Computed values

Crystal  Space group  Case  Functional  Remark  Specific surface energy [J/m²]
(10-10)-oriented NbHf2C3 surface  P-3m1  slab thickness = 11.1 Å  vdW-DF3-opt2  doubtful: it includes the strain energy of another functional's geometry  3.84
(11-20)-oriented IrLiCs2Br6 surface  P-3m1  slab thickness = 7.4 Å  r2SCAN  -  0.17
Y4InSe3  I4/mmm  (100) surface, 5.8 Å film  PET-OMat-S (machine-learned potential)  -  0.47
(001)-oriented NiB surface  Cmcm  slab thickness = 8.9 Å  PBEsol  -  2.82
(11-20)-oriented Cu2AgNi surface  R3m  slab thickness = 7.9 Å  MACE-MPA-0 (machine-learned potential)  -  1.18
(110)-oriented VHf2C3 surface  I4/mmm  slab thickness = 4.5 Å  r2SCAN  -  1.64
(100)-oriented Lu2Te3 surface  Fddd  slab thickness = 8.4 Å  r2SCAN  -  0.72
(110)-oriented Gd2Ge2O7 surface  C2/m  slab thickness = 11.1 Å  r2SCAN  doubtful: it includes the strain energy of another functional's geometry  0.95
(110)-oriented RuW4V5 surface  P4/mmm  slab thickness = 8.6 Å  HSE06  doubtful: it includes the strain energy of another functional's geometry  3.32
(001)-oriented Ga2NiSc surface  Cmcm  slab thickness = 12.8 Å  SevenNet-l3i5 (machine-learned potential)  -  1.23
YMn2Ga4  I4/mmm  (101) surface, 4.0 Å film  PET-OMat-S (machine-learned potential)  -  1.09
Al5P4As  Cm  (010) surface, 3.9 Å film  TM  doubtful: it includes the strain energy of another functional's geometry  0.83
(100)-oriented Ni5Pt2Co2 surface  C2/m  slab thickness = 10.2 Å  r2SCAN  -  2.54
(11-20)-oriented α-MoB2 surface  P6/mmm  slab thickness = 6.0 Å  optB86b-vdW  doubtful: it includes the strain energy of another functional's geometry  2.53
(10-10)-oriented BiY4Mg3 surface  R-3m  slab thickness = 7.7 Å  PET-MAD-S 1.6 (machine-learned potential)  -  1.04
WMoGeSi3  Cmcm  (010) surface, 7.9 Å film  HSE06  doubtful: it includes the strain energy of another functional's geometry  2.38